formula & system & method & remark & result \\
\hline
amorphous indium zinc oxide with an atomic In:Zn ratio of 1:2 & O atom (neighbours Zn at 1.96 Å (which has 4 O), Zn at 2.00 Å (5 O), In at 2.19 Å (6 O), In at 2.31 Å (6 O); H at 2.23 Å; 2.23 Å from the defect) at interstitial H (charge 0; as H on metal; nearest metals Zn at 1.7 Å, In at 2.1 Å, In at 2.5 Å, Zn at 2.9 Å and Zn at 3.0 Å) & HSE06 on r²SCAN geometries & a learned potential made the glass; the structure isn't a minimum in HSE06; this form is never the stable one in HSE06 & s-channel spin population in the atom's projector augmented-wave sphere 0.006 electrons; p-electron spin moment of the atom within its PAW sphere 0.154 electrons \\
amorphous form of InGaZnO$_{4}$ & H atom (neighbours Ga at 1.65 Å (which has 3 O), Zn at 1.72 Å (3 O); nearest O at 2.75 and 2.85 Å) at an O vacancy holding one H (charge 0; as H on metal; the missing O was bonded to 1 Ga and 2 Zn; nearest metals Ga at 1.7 Å, Zn at 2.1 Å, In at 2.6 Å, Zn at 3.0 Å and Zn at 3.4 Å) & LAK on r²SCAN geometries & a learned potential made the glass; this form is never the stable one in HSE06 & s-channel spin population in the atom's projector augmented-wave sphere 0.008 electrons \\
non-crystalline In–Ga–Zn oxide with [In]:[Ga]:[Zn] = 5:1:6 & O atom (neighbours Zn at 1.95 Å (which has 4 O), Zn at 1.98 Å (5 O), Zn at 2.03 Å (4 O), In at 2.17 Å (5 O); 2.93 Å from the defect) at an O vacancy (charge +1; the missing O was bonded to 1 In, 1 Ga and 2 Zn; nearest metals Ga at 1.6 Å, In at 2.1 Å, Zn at 2.2 Å, Zn at 2.9 Å and Zn at 2.9 Å) & r2SCAN & a learned potential made the glass; it may ionize in a larger cell; this form is never the stable one in HSE06 & s-channel spin population in the atom's projector augmented-wave sphere 0.006 electrons; p-electron spin moment of the atom within its PAW sphere 0.069 electrons \\
non-crystalline In–Ga–Zn oxide with [In]:[Ga]:[Zn] = 10:1:1 & O atom (neighbours Zn at 2.10 Å (which has 5 O), In at 2.10 Å (5 O), In at 2.20 Å (5 O), In at 2.27 Å (6 O); 2.49 Å from the defect) at interstitial H (charge 0; as H on metal; nearest metals Zn at 1.8 Å, In at 2.4 Å, Ga at 2.7 Å, In at 3.0 Å and Ga at 3.1 Å) & HSE06 on r²SCAN geometries & a learned potential made the glass; this form is never the stable one in HSE06 & s-channel spin population in the atom's projector augmented-wave sphere 0.002 electrons; p-electron spin moment of the atom within its PAW sphere 0.059 electrons \\
amorphous indium gallium oxide with an atomic In:Ga ratio of 1:5 & Ga atom (neighbours O at 1.77, 1.84 and 1.93 Å; nearest metal Ga at 2.82 Å; 1.97 Å from the defect) with the most spin in its sphere at an O vacancy (charge +1; the missing O was bonded to 1 In and 2 Ga; nearest metals Ga at 1.5 Å, Ga at 2.0 Å, In at 2.5 Å, Ga at 3.3 Å and Ga at 3.6 Å) & HSE06 on r²SCAN geometries & a learned potential made the glass; this form is never the stable one in HSE06 & s-channel spin population in the atom's projector augmented-wave sphere 0.067 electrons; p-electron spin moment of the atom within its PAW sphere 0.097 electrons; net spin of d character in the atom's projector augmented-wave sphere 0.013 electrons \\
non-crystalline In–Ga–Zn oxide with [In]:[Ga]:[Zn] = 3:1:1 & In atom (neighbours O at 2.12, 2.13, 2.19, 2.22 and 2.26 Å; nearest metal Ga at 2.98 Å; 2.14 Å from the defect) at an O vacancy (charge +1; the missing O was bonded to 3 In; nearest metals In at 2.1 Å, In at 2.1 Å, In at 2.1 Å, Ga at 3.5 Å and In at 3.8 Å) & r2SCAN & a learned potential made the glass; this form is never the stable one in HSE06 & s-channel spin population in the atom's projector augmented-wave sphere 0.025 electrons; p-electron spin moment of the atom within its PAW sphere 0.023 electrons; net spin of d character in the atom's projector augmented-wave sphere 0.006 electrons \\
amorphous gallium zinc oxide with an atomic Ga:Zn ratio of 1:5 & Ga atom (neighbours O at 1.83, 1.84 and 1.89 Å; nearest metal Zn at 2.96 Å; 1.78 Å from the defect) with the most spin in its sphere at an O vacancy (charge +1; the missing O was bonded to 1 Ga and 2 Zn; nearest metals Ga at 1.8 Å, Zn at 1.9 Å, Zn at 2.6 Å, Zn at 2.8 Å and Zn at 2.9 Å) & HSE06 on r²SCAN geometries & a learned potential made the glass; this form is never the stable one in HSE06 & s-channel spin population in the atom's projector augmented-wave sphere 0.093 electrons; p-electron spin moment of the atom within its PAW sphere 0.102 electrons; net spin of d character in the atom's projector augmented-wave sphere 0.011 electrons \\
non-crystalline In–Ga–Zn oxide with [In]:[Ga]:[Zn] = 3:1:2 & Zn atom (neighbours O at 1.88, 1.97 and 2.04 Å; nearest metal Zn at 2.82 Å; 2.09 Å from the defect) at an O vacancy (charge +1; the missing O was bonded to 1 In, 1 Ga and 2 Zn; nearest metals Zn at 2.1 Å, Zn at 2.1 Å, In at 2.5 Å, Ga at 2.9 Å and Ga at 3.2 Å) & r2SCAN & a learned potential made the glass; it may ionize in a larger cell; this form is never the stable one in HSE06 & s-channel spin population in the atom's projector augmented-wave sphere 0.036 electrons; p-electron spin moment of the atom within its PAW sphere 0.032 electrons; net spin of d character in the atom's projector augmented-wave sphere 0.006 electrons \\
amorphous indium gallium oxide with an atomic In:Ga ratio of 1:2 & O atom (neighbours Ga at 1.91 Å (which has 4 O), In at 2.18 Å (5 O), In at 2.27 Å (6 O), In at 2.42 Å (4 O); 3.4 Å from the defect) at an O vacancy (charge +1; the missing O was bonded to 1 In and 2 Ga; nearest metals In at 2.1 Å, Ga at 2.3 Å, Ga at 2.4 Å, In at 3.1 Å and Ga at 3.5 Å) & LAK on r²SCAN geometries & a learned potential made the glass; this form is never the stable one in HSE06 & s-channel spin population in the atom's projector augmented-wave sphere 0.007 electrons; p-electron spin moment of the atom within its PAW sphere 0.053 electrons \\
non-crystalline In–Ga–Zn oxide with [In]:[Ga]:[Zn] = 1:1:2 & In atom (neighbours O at 2.06, 2.07, 2.10, 2.30 and 2.34 Å; nearest metal Ga at 3.08 Å; 5.64 Å from the defect) at an O vacancy (charge +1; the missing O was bonded to 1 In and 2 Zn; nearest metals Zn at 2.0 Å, Zn at 2.3 Å, In at 2.3 Å, Ga at 3.3 Å and Ga at 3.5 Å) & LAK on r²SCAN geometries & a learned potential made the glass; it may ionize in a larger cell; this form is never the stable one in HSE06 & s-channel spin population in the atom's projector augmented-wave sphere 0.004 electrons; p-electron spin moment of the atom within its PAW sphere 0.001 electrons; net spin of d character in the atom's projector augmented-wave sphere 0.000 electrons \\
amorphous gallium zinc oxide with an atomic Ga:Zn ratio of 1:2 & Ga atom (neighbours O at 1.82, 1.87 and 1.88 Å; nearest metal Zn at 2.85 Å; 1.79 Å from the defect) with the most spin in its sphere at an O vacancy (charge +1; the missing O was bonded to 1 Ga and 2 Zn; nearest metals Zn at 1.4 Å, Ga at 1.8 Å, Zn at 3.0 Å, Zn at 3.3 Å and Ga at 3.4 Å) & HSE06 on r²SCAN geometries & a learned potential made the glass; this form is never the stable one in HSE06 & s-channel spin population in the atom's projector augmented-wave sphere 0.106 electrons; p-electron spin moment of the atom within its PAW sphere 0.118 electrons; net spin of d character in the atom's projector augmented-wave sphere 0.007 electrons \\
non-crystalline In–Ga–Zn oxide with [In]:[Ga]:[Zn] = 1:2:1 & Zn atom (neighbours O at 1.94, 1.96, 1.97 and 2.31 Å; H at 1.69 Å; nearest metal Zn at 3.10 Å; 1.69 Å from the defect) at interstitial H (charge 0; as H on metal; nearest metals Zn at 1.7 Å, Zn at 2.6 Å, Ga at 2.9 Å, Ga at 3.2 Å and Zn at 3.3 Å) & r2SCAN & a learned potential made the glass; the structure isn't a minimum in HSE06; this form is never the stable one in HSE06 & s-channel spin population in the atom's projector augmented-wave sphere -0.002 electrons; p-electron spin moment of the atom within its PAW sphere 0.024 electrons; net spin of d character in the atom's projector augmented-wave sphere 0.068 electrons \\